## CdBeSe2 (P-4m2, no. 115)
r2SCAN+rVV10, without spin-orbit coupling, at 300 K results
electron effective mass for density of states calculations: 0.18 m₀
DOS effective mass m_d* for holes: 1.36 m₀

## Nb2MoO6 (P42/mnm, no. 136)
r2SCAN+rVV10 results
electron effective mass for density of states calculations: 1.56 m₀
DOS effective mass m_d* for holes: 2.70 m₀
closest approach in energy of the next band to the lowest conduction band in the vicinity of the CBM: 0.56 eV
effective electron mass m_n* in the direction of lowest mass: 0.95 m₀
m*_e along the heaviest axis: 1.19 m₀
absolute CBM offset between spin channels: 0.00 eV

## TlAsO2 (Cc, no. 9)
r²SCAN results
electron effective mass for density of states calculations: 0.93 m₀
DOS effective mass m_d* for holes: 5.03 m₀
average effective mass of holes with the r²SCAN functional: 2.72 m₀
closest approach in energy of the next band to the lowest conduction band in the vicinity of the CBM: 0.80 eV
effective electron mass m_n* in the direction of lowest mass: 0.43 m₀
m*_e along the heaviest axis: 0.68 m₀

## Y3CoO6 (Cmc21, no. 36)
r2SCAN+rVV10 results
electron effective mass for density of states calculations: 19.10 m₀
DOS effective mass m_d* for holes: 16.97 m₀
closest approach in energy of the next band to the lowest conduction band in the vicinity of the CBM: 0.00 eV
effective electron mass m_n* in the direction of lowest mass: 46.22 m₀
absolute CBM offset between spin channels: 3.09 eV
interband spacing to the next-higher band at the electron band edge: 0.15 eV

## CdSiAsP (I212121)
r2SCAN+rVV10 results
electron effective mass for density of states calculations: 0.36 m₀
DOS effective mass m_d* for holes: 0.39 m₀
closest approach in energy of the next band to the lowest conduction band in the vicinity of the CBM: 0.42 eV
effective electron mass m_n* in the direction of lowest mass: 0.29 m₀
m*_e along the heaviest axis: 0.56 m₀
absolute CBM offset between spin channels: 0.00 eV

## HfTeO5 (Cc)
r²SCAN results
electron effective mass for density of states calculations: 0.61 m₀
DOS effective mass m_d* for holes: 9.53 m₀
closest approach in energy of the next band to the lowest conduction band in the vicinity of the CBM: 2.92 eV
effective electron mass m_n* in the direction of lowest mass: 0.54 m₀
m*_e along the heaviest axis: 0.73 m₀
absolute CBM offset between spin channels: 0.00 eV

## Tl3TaSe2S2 (Fmm2, no. 42)
r2SCAN+rVV10 results
electron effective mass for density of states calculations: 4.29 m₀
DOS effective mass m_d* for holes: 0.78 m₀
closest approach in energy of the next band to the lowest conduction band in the vicinity of the CBM: 0.03 eV
effective electron mass m_n* in the direction of lowest mass: 0.49 m₀
m*_e along the heaviest axis: 3.05 m₀
absolute CBM offset between spin channels: 0.00 eV

## Ba3GeO5 (I4/mcm, no. 140)
r²SCAN results
electron effective mass for density of states calculations: 0.46 m₀
DOS effective mass m_d* for holes: 7.24 m₀
closest approach in energy of the next band to the lowest conduction band in the vicinity of the CBM: 0.54 eV
effective electron mass m_n* in the direction of lowest mass: 0.42 m₀
m*_e along the heaviest axis: 0.50 m₀
absolute CBM offset between spin channels: 0.00 eV

## K3CuS2 (R-3c, no. 167)
a calculation of effective masses (r2SCAN on HSE06's structure, without spin-orbit coupling) results
electron effective mass for density of states calculations: 0.47 m₀
DOS effective mass m_d* for holes: 19.74 m₀
avg. m_h*: 13.38 m₀
closest approach in energy of the next band to the lowest conduction band in the vicinity of the CBM: 0.96 eV
effective electron mass m_n* in the direction of lowest mass: 0.35 m₀
m*_e along the heaviest axis: 0.56 m₀